Calculated properties

An O atom (bonded to 2 In, 1 Ga and 1 Zn at 1.90 to 2.30 Å) in amorphous InGaZnO4 (defect-free, quenched sample 3) was studied in DFT (r2SCAN) (remark: such values missed their lab check; a learned potential made the glass), where its C_Q (e²qQ/h) of ¹⁷O equals 1.93 MHz and its quadrupolar asymmetry equals 0.74. Within LAK on r²SCAN geometries, an O atom (bonded to 3 In and 1 Zn at 1.93 to 2.24 Å) in amorphous In-Ga-Zn oxide (In:Ga:Zn = 3:1:1) (defect-free, quenched sample 2) (remark: such values missed their lab check; a learned potential made the glass) is found to have a C_Q (e²qQ/h) of ¹⁷O of 3.35 MHz. An O atom (bonded to 3 Ga; 2.59 Å from the defect) at interstitial H (charge -1; as H on metal; nearest metals In at 1.8 Å, Ga at 2.1 Å, Ga at 3.1 Å, Ga at 3.4 Å and Ga at 3.7 Å) in amorphous In-Ga mixed oxide with a molar In-to-Ga ratio of 1:2 was studied in HSE06 on r²SCAN geometries (remark: such values missed their lab check; a learned potential made the glass; usually not the lowest form at this charge), where its C_Q (e²qQ/h) of ¹⁷O equals 5.34 MHz. An O atom (bonded to 2 Ga and 1 Zn at 1.84 to 2.00 Å) in amorphous oxide with a metal composition of In:Ga:Zn = 1:3:2 (quenched, defect-free, sample ID 3) was studied in LAK on r²SCAN geometries (remark: such values missed their lab check; a learned potential made the glass), where its C_Q (e²qQ/h) of ¹⁷O equals 4.21 MHz. Within HSE06 on r²SCAN geometries, an O atom (bonded to 3 In; 2.26 Å from the defect) at an O vacancy holding two H (charge +2; as one H on metal and a hydroxyl; the missing O was bonded to 4 In; nearest metals In at 2.1 Å, In at 2.2 Å, In at 2.3 Å, In at 2.3 Å and In at 3.4 Å) in amorphous oxide with a metal composition of In:Ga:Zn = 10:1:1 (remark: such values missed their lab check; a learned potential made the glass) is found to have a C_Q (e²qQ/h) of ¹⁷O of 2.94 MHz. Within LAK on r²SCAN geometries, an O atom (bonded to 1 Ga and 2 Zn at 1.83 to 1.96 Å) in amorphous oxide with a metal composition of In:Ga:Zn = 1:3:6 (quenched, defect-free, sample ID 2) (remark: such values missed their lab check; a learned potential made the glass) is found to have a C_Q (e²qQ/h) of ¹⁷O of 3.21 MHz. Within HSE06 on r²SCAN geometries, an O atom (bonded to 1 In, 1 Ga and 1 Zn; 2.84 Å from the defect) at an O vacancy (charge 0; the missing O was bonded to 1 In and 2 Ga; nearest metals Ga at 1.4 Å, Ga at 1.7 Å, In at 2.3 Å, Ga at 3.5 Å and Zn at 3.6 Å) in amorphous oxide with a metal composition of In:Ga:Zn = 2:3:1 (remark: such values missed their lab check; a learned potential made the glass) is found to have a C_Q (e²qQ/h) of ¹⁷O of 3.10 MHz. An O atom (bonded to 3 In and 1 Zn; 3.24 Å from the defect) at interstitial H (charge -1; as a hydroxyl; nearest metals Ga at 2.4 Å, In at 2.5 Å, In at 2.6 Å, Zn at 2.7 Å and In at 3.0 Å) in amorphous In-Ga-Zn oxide (In:Ga:Zn = 2:1:1) was studied in LAK on r²SCAN geometries (remark: such values missed their lab check; a learned potential made the glass; it may ionize in a larger cell; metals trap two of the electrons, and in HSE06 such forms are almost never as stable as charge +1), where its C_Q (e²qQ/h) of ¹⁷O equals 1.93 MHz. An O atom (bonded to 2 In and 1 Ga; to 2 In, 1 Ga and 1 Zn without the defect; 2.55 Å from the defect) at an O vacancy (charge +2; the missing O was bonded to 2 In, 1 Ga and 1 Zn; nearest metals In at 2.1 Å, In at 2.3 Å, Ga at 2.4 Å, Zn at 2.9 Å and Ga at 3.3 Å) in amorphous In-Ga-Zn oxide (In:Ga:Zn = 3:1:2) was studied in DFT (r2SCAN) (remark: such values missed their lab check; a learned potential made the glass; includes a lasting rearrangement of the glass), where its C_Q (e²qQ/h) of ¹⁷O equals -2.92 MHz and its quadrupolar asymmetry equals 0.87. An O atom (bonded to 3 In and 1 Zn at 1.93 to 2.26 Å) in amorphous oxide with a metal composition of In:Ga:Zn = 5:1:3 (quenched, defect-free, sample ID 2) was studied in r²SCAN with semicore states (remark: such values missed their lab check; a learned potential made the glass), where its C_Q (e²qQ/h) of ¹⁷O equals 2.24 MHz. An O atom (bonded to 3 In; 2.82 Å from the defect) at an O vacancy holding one H (charge +1; as H on metal; the missing O was bonded to 2 In and 1 Ga; nearest metals Ga at 1.6 Å, In at 2.1 Å, In at 2.9 Å, In at 3.1 Å and Ga at 3.2 Å) in amorphous oxide with a metal composition of In:Ga:Zn = 4:2:3 was studied in DFT (r2SCAN) (remark: such values missed their lab check; a learned potential made the glass), where its C_Q (e²qQ/h) of ¹⁷O equals 4.51 MHz and its quadrupolar asymmetry equals 0.39. Within DFT (r2SCAN), an O atom (bonded to 3 In; 3.22 Å from the defect) at interstitial H (charge +1; as a hydroxyl; nearest metals Zn at 2.3 Å, In at 2.6 Å, In at 2.7 Å, In at 2.8 Å and In at 2.8 Å) in amorphous In-Zn mixed oxide with a molar In-to-Zn ratio of 2:1 (remark: such values missed their lab check; a learned potential made the glass) is found to have a C_Q (e²qQ/h) of ¹⁷O of -4.19 MHz and a quadrupolar asymmetry of 0.64. Within DFT (r2SCAN), an O atom (bonded to 1 In, 1 Ga and 2 Zn; 3.95 Å from the defect) at interstitial H (charge -1; as a hydroxyl; nearest metals In at 2.5 Å, In at 2.6 Å, Zn at 2.6 Å, Zn at 2.8 Å and In at 2.9 Å) in amorphous oxide with a metal composition of In:Ga:Zn = 1:1:2 (remark: such values missed their lab check; a learned potential made the glass; metals trap two of the electrons, and in HSE06 such forms are almost never as stable as charge +1) is found to have a C_Q (e²qQ/h) of ¹⁷O of 2.77 MHz and a quadrupolar asymmetry of 0.67. An O atom (bonded to 1 Ga and 2 Zn; to 2 In, 1 Ga and 1 Zn without the defect; 2.79 Å from the defect) at an O vacancy (charge +2; the missing O was bonded to 1 In, 1 Ga and 1 Zn; nearest metals Zn at 2.4 Å, Ga at 2.7 Å, In at 2.8 Å, Zn at 3.2 Å and Zn at 3.3 Å) in amorphous In-Ga-Zn oxide (In:Ga:Zn = 5:1:6) was studied in HSE06 on r²SCAN geometries (remark: such values missed their lab check; a learned potential made the glass), where its C_Q (e²qQ/h) of ¹⁷O equals 4.22 MHz. Within DFT (r2SCAN), an O atom (bonded to 4 Zn; 3.86 Å from the defect) at an O vacancy (charge +2; the missing O was bonded to 2 In and 2 Zn; nearest metals In at 1.6 Å, Zn at 2.8 Å, In at 2.8 Å, Zn at 3.2 Å and Zn at 3.2 Å) in amorphous In-Zn mixed oxide with a molar In-to-Zn ratio of 1:3 (remark: such values missed their lab check; a learned potential made the glass; includes a lasting rearrangement of the glass) is found to have a C_Q (e²qQ/h) of ¹⁷O of -1.42 MHz and a quadrupolar asymmetry of 0.28. Within HSE06 on r²SCAN geometries, an O atom (bonded to 1 In and 3 Zn; 3.11 Å from the defect) at an O vacancy holding one H (charge -1; as H on metal; the missing O was bonded to 1 In and 3 Zn; nearest metals Zn at 1.8 Å, Zn at 2.1 Å, In at 2.2 Å, Zn at 2.4 Å and Zn at 3.3 Å) in amorphous In-Zn mixed oxide with a molar In-to-Zn ratio of 1:1 (remark: such values missed their lab check; a learned potential made the glass; it may ionize in a larger cell; metals trap two of the electrons, and in HSE06 such forms are almost never as stable as charge +1) is found to have a C_Q (e²qQ/h) of ¹⁷O of -1.43 MHz. Within DFT (r2SCAN), an O atom (bonded to 3 In and 1 Zn at 2.10 to 2.28 Å) in amorphous oxide with a metal composition of In:Ga:Zn = 2:1:2 (quenched, defect-free, sample ID 4) (remark: such values missed their lab check; a learned potential made the glass) is found to have a C_Q (e²qQ/h) of ¹⁷O of 3.75 MHz and a quadrupolar asymmetry of 0.60. An O atom (bonded to 2 In, 1 Ga and 1 Zn; 3.98 Å from the defect) at an O vacancy (charge 0; the missing O was bonded to 1 In and 3 Zn; nearest metals Zn at 1.5 Å, Zn at 1.7 Å, In at 1.9 Å, Zn at 2.5 Å and Zn at 3.6 Å) in amorphous oxide with a metal composition of In:Ga:Zn = 1:1:4 was studied in LAK on r²SCAN geometries (remark: such values missed their lab check; a learned potential made the glass), where its C_Q (e²qQ/h) of ¹⁷O equals -2.97 MHz. Within LAK on r²SCAN geometries, an O atom (bonded to 1 In and 2 Ga at 1.82 to 2.07 Å) in amorphous oxide with a metal composition of In:Ga:Zn = 1:4:1 (quenched, defect-free, sample ID 1) (remark: such values missed their lab check; a learned potential made the glass) is found to have a C_Q (e²qQ/h) of ¹⁷O of 6.04 MHz. An O atom (bonded to 4 Ga; 3.10 Å from the defect) at interstitial H (charge +1; as a hydroxyl; nearest metals Ga at 2.3 Å, Ga at 2.4 Å, Zn at 2.4 Å, Ga at 2.7 Å and Ga at 2.8 Å) in amorphous Ga-Zn mixed oxide with a molar Ga-to-Zn ratio of 5:1 was studied in DFT (r2SCAN) (remark: such values missed their lab check; a learned potential made the glass), where its C_Q (e²qQ/h) of ¹⁷O equals 2.62 MHz and its quadrupolar asymmetry equals 0.69. Within HSE06 on r²SCAN geometries, an O atom (bonded to 1 In, 1 Ga and 1 Zn; 2.92 Å from the defect) at an O vacancy (charge 0; the missing O was bonded to 2 In, 1 Ga and 1 Zn; nearest metals In at 1.9 Å, In at 2.2 Å, Ga at 2.4 Å, Zn at 3.0 Å and Zn at 3.4 Å) in amorphous oxide with a metal composition of In:Ga:Zn = 2:1:3 (remark: such values missed their lab check; a learned potential made the glass; includes a lasting rearrangement of the glass) is found to have a C_Q (e²qQ/h) of ¹⁷O of 4.70 MHz. Within DFT (r2SCAN), an O atom (bonded to 3 In and 1 Ga; 3.59 Å from the defect) at interstitial H (charge +1; as a hydroxyl; nearest metals Ga at 2.5 Å, Ga at 2.6 Å, In at 2.7 Å, In at 2.8 Å and In at 2.9 Å) in amorphous In-Ga oxide (In:Ga = 2:1) (remark: such values missed their lab check; a learned potential made the glass) is found to have a C_Q (e²qQ/h) of ¹⁷O of 1.77 MHz and a quadrupolar asymmetry of 0.19. Within DFT (r2SCAN), an O atom (bonded to 2 In and 2 Ga; 2.74 Å from the defect) at an O vacancy holding two H (charge 0; as two H on metals; the missing O was bonded to 3 In; nearest metals In at 2.1 Å, In at 2.1 Å, In at 2.1 Å, Ga at 3.2 Å and Zn at 3.7 Å) in amorphous oxide with a metal composition of In:Ga:Zn = 1:2:1 (remark: such values missed their lab check; a learned potential made the glass) is found to have a C_Q (e²qQ/h) of ¹⁷O of -2.26 MHz and a quadrupolar asymmetry of 0.84. An O atom (bonded to 2 Ga and 1 Zn; 3.90 Å from the defect) at an O vacancy holding one H (charge +1; as H on metal; the missing O was bonded to 3 Ga; nearest metals Ga at 1.8 Å, Ga at 2.0 Å, Ga at 2.3 Å, Ga at 3.3 Å and Zn at 3.4 Å) in amorphous Ga-Zn oxide (Ga:Zn = 2:1) was studied in LAK on r²SCAN geometries (remark: such values missed their lab check; a learned potential made the glass), where its C_Q (e²qQ/h) of ¹⁷O equals 5.63 MHz.